barium palladium phosphide (BaPd5P3) (space group Cmcm, orthorhombic) | r2SCAN | unscreened Drude ħω_p 2.59 eV | lowest principal unscreened plasma frequency 1.79 eV | position of the lowest plasmon resonance 16.46 eV | localized surface plasmon resonance quality factor −ε1/ε2 at 633 nm 0.00 | solar absorptance αs (opaque) 46 % | daylight transmission at 10 nm thickness 30 %
Pt-Cu-Ag compound PtCuAg2 (space group Pmm2, orthorhombic) | r2SCAN | unscreened Drude ħω_p 6.23 eV | lowest principal unscreened plasma frequency 5.65 eV | localized surface plasmon resonance quality factor −ε1/ε2 at 633 nm 0.41 | solar absorptance αs (opaque) 33 % | daylight transmission at 10 nm thickness 28 % | spectral width of the hyperbolic regime 0.00 eV
Fe-Pd-Pt compound FePd2Pt (space group P4/mmm, tetragonal) | r2SCAN | unscreened Drude ħω_p 5.73 eV | lowest principal unscreened plasma frequency 5.68 eV | position of the lowest plasmon resonance 23.28 eV | localized surface plasmon resonance quality factor −ε1/ε2 at 633 nm 0.31 | solar absorptance αs (opaque) 32 % | daylight transmission at 10 nm thickness 14 %
lanthanum gold telluride (La2AuTe) (space group Cmcm, orthorhombic) | r²SCAN+rVV10 | unscreened Drude ħω_p 2.73 eV | lowest principal unscreened plasma frequency 2.04 eV | position of the lowest plasmon resonance 12.15 eV | localized surface plasmon resonance quality factor −ε1/ε2 at 633 nm 0.08 | solar absorptance αs (opaque) 52 % | daylight transmission at 10 nm thickness 57 %
Yb-Rh-In compound YbRhIn5 (space group P4/mmm, tetragonal) | r2SCAN | unscreened Drude ħω_p 4.54 eV | lowest principal unscreened plasma frequency 4.00 eV | position of the lowest plasmon resonance 12.11 eV | localized surface plasmon resonance quality factor −ε1/ε2 at 633 nm 0.27 | solar absorptance αs (opaque) 36 % | daylight transmission at 10 nm thickness 18 %
Y8Pt3Se4S (space group R-3m, rhombohedral) | r2SCAN | unscreened Drude ħω_p 2.46 eV | lowest principal unscreened plasma frequency 2.28 eV | position of the lowest plasmon resonance 12.21 eV | solar absorptance αs (opaque) 59 % | daylight transmission at 10 nm thickness 64 % | spectral width of the hyperbolic regime 0.00 eV
Zr5BBi3 (space group P63/mcm, hexagonal) | r2SCAN | unscreened Drude ħω_p 2.26 eV | lowest principal unscreened plasma frequency 1.97 eV | position of the lowest plasmon resonance 17.15 eV | solar absorptance αs (opaque) 45 % | daylight transmission at 10 nm thickness 21 % | spectral width of the hyperbolic regime 0.00 eV
Ce2PaO6 (space group Immm) | r2SCAN | unscreened Drude ħω_p 0.90 eV | lowest principal unscreened plasma frequency 0.26 eV | position of the lowest plasmon resonance 14.74 eV | interband threshold energy Eib 0.52 eV | solar absorptance αs (opaque) 83 % | daylight transmission at 10 nm thickness 93 %
barium platinum gallium germanide (Ba2Pt4GaGe3) (space group P-4m2, tetragonal) | r2SCAN | unscreened Drude ħω_p 4.16 eV | lowest principal unscreened plasma frequency 3.16 eV | position of the lowest plasmon resonance 12.53 eV | localized surface plasmon resonance quality factor −ε1/ε2 at 633 nm 0.53 | solar absorptance αs (opaque) 39 % | daylight transmission at 10 nm thickness 34 %
Sr2Pd4Ge3As (space group P-4m2) | r2SCAN | unscreened Drude ħω_p 4.47 eV | lowest principal unscreened plasma frequency 2.72 eV | position of the lowest plasmon resonance 12.40 eV | localized surface plasmon resonance quality factor −ε1/ε2 at 633 nm 0.89 | solar absorptance αs (opaque) 35 % | daylight transmission at 10 nm thickness 42 %
magnesium platinum aluminum germanide (Mg4Pt2AlGe) (space group P-6m2, hexagonal) | r2SCAN | unscreened Drude ħω_p 4.72 eV | lowest principal unscreened plasma frequency 1.21 eV | position of the lowest plasmon resonance 15.05 eV | solar absorptance αs (opaque) 46 % | daylight transmission at 10 nm thickness 27 % | spectral width of the hyperbolic regime 0.31 eV
scandium zirconium oxide (Sc2ZrO) (space group Cmmm, orthorhombic) | r2SCAN | unscreened Drude ħω_p 2.51 eV | lowest principal unscreened plasma frequency 1.66 eV | position of the lowest plasmon resonance 14.09 eV | localized surface plasmon resonance quality factor −ε1/ε2 at 633 nm 0.04 | solar absorptance αs (opaque) 45 % | daylight transmission at 10 nm thickness 30 %
calcium platinum phosphide (Ca6PtP2) (space group P-62m, hexagonal) | r²SCAN+rVV10 | unscreened Drude ħω_p 1.79 eV | lowest principal unscreened plasma frequency 0.85 eV | position of the lowest plasmon resonance 0.94 eV | width of the transparency window above the plasmon 0.00 eV | solar absorptance αs (opaque) 63 % | daylight transmission at 10 nm thickness 52 %
Nb-W compound NbW8 (space group I4/mmm, tetragonal) | r2SCAN | unscreened Drude ħω_p 6.74 eV | lowest principal unscreened plasma frequency 6.62 eV | solar absorptance αs (opaque) 38 % | daylight transmission at 10 nm thickness 19 % | spectral width of the hyperbolic regime 0.00 eV | average interband ε₂ between 800 and 2500 nm 27
CuZn2GaSe4 (space group R3m) | r2SCAN | unscreened Drude ħω_p 1.58 eV | lowest principal unscreened plasma frequency 0.87 eV | position of the lowest plasmon resonance 17.10 eV | solar absorptance αs (opaque) 75 % | daylight transmission at 10 nm thickness 73 % | spectral width of the hyperbolic regime 0.15 eV
YNiPt (space group P-62m) | r2SCAN | unscreened Drude ħω_p 2.99 eV | lowest principal unscreened plasma frequency 2.45 eV | position of the lowest plasmon resonance 11.86 eV | localized surface plasmon resonance quality factor −ε1/ε2 at 633 nm 0.05 | solar absorptance αs (opaque) 40 % | daylight transmission at 10 nm thickness 21 %
MgRhBi2 (space group P-3m1) | r2SCAN | unscreened Drude ħω_p 4.66 eV | lowest principal unscreened plasma frequency 3.29 eV | position of the lowest plasmon resonance 14.84 eV | localized surface plasmon resonance quality factor −ε1/ε2 at 633 nm 0.37 | solar absorptance αs (opaque) 39 % | daylight transmission at 10 nm thickness 24 %
Mg3Rh3In (space group R-3m) | r2SCAN | unscreened Drude ħω_p 4.19 eV | lowest principal unscreened plasma frequency 3.95 eV | position of the lowest plasmon resonance 12.39 eV | localized surface plasmon resonance quality factor −ε1/ε2 at 633 nm 0.20 | solar absorptance αs (opaque) 43 % | daylight transmission at 10 nm thickness 23 %
bismuth gold selenide (BiAuSe) (space group P3m1, trigonal) | r²SCAN+rVV10 | unscreened Drude ħω_p 4.25 eV | lowest principal unscreened plasma frequency 4.15 eV | position of the lowest plasmon resonance 11.11 eV | localized surface plasmon resonance quality factor −ε1/ε2 at 633 nm 0.56 | solar absorptance αs (opaque) 27 % | daylight transmission at 10 nm thickness 11 %
Y2NiIrAl4 (space group Amm2) | r2SCAN | unscreened Drude ħω_p 3.79 eV | lowest principal unscreened plasma frequency 2.87 eV | position of the lowest plasmon resonance 15.37 eV | localized surface plasmon resonance quality factor −ε1/ε2 at 633 nm 0.09 | solar absorptance αs (opaque) 44 % | daylight transmission at 10 nm thickness 27 %
yttrium silver selenide (Y4AgSe3) (space group Cmmm, orthorhombic) | r2SCAN | unscreened Drude ħω_p 3.13 eV | lowest principal unscreened plasma frequency 2.90 eV | localized surface plasmon resonance quality factor −ε1/ε2 at 633 nm 0.09 | solar absorptance αs (opaque) 51 % | daylight transmission at 10 nm thickness 45 % | average interband ε₂ between 800 and 2500 nm 23
Ca2ZnBiN (space group P4/mmm) | r2SCAN | unscreened Drude ħω_p 2.26 eV | lowest principal unscreened plasma frequency 1.64 eV | position of the lowest plasmon resonance 13.87 eV | solar absorptance αs (opaque) 62 % | daylight transmission at 10 nm thickness 35 % | spectral width of the hyperbolic regime 0.42 eV
Sr2PdAg3Ga4 (space group P-4m2) | r2SCAN | unscreened Drude ħω_p 5.39 eV | lowest principal unscreened plasma frequency 3.68 eV | position of the lowest plasmon resonance 11.67 eV | localized surface plasmon resonance quality factor −ε1/ε2 at 633 nm 1.4 | solar absorptance αs (opaque) 26 % | daylight transmission at 10 nm thickness 38 %
Zr-Mo-Al compound ZrMoAl (space group Amm2, orthorhombic) | r2SCAN | unscreened Drude ħω_p 2.35 eV | lowest principal unscreened plasma frequency 2.18 eV | position of the lowest plasmon resonance 18.36 eV | localized surface plasmon resonance quality factor −ε1/ε2 at 633 nm 0.14 | solar absorptance αs (opaque) 38 % | daylight transmission at 10 nm thickness 19 %